clean Ru(0001), intact adsorbed Pt(MeCp)Me3, adsorbed at an areal density of 0.99/nm² | r2SCAN on r2SCAN+rVV10 geometries (remark: partly dissociated, with a bond stretched by over 18%; at best metastable, as a reacted form is lower) | work function of the adsorbate-covered surface 3.66 eV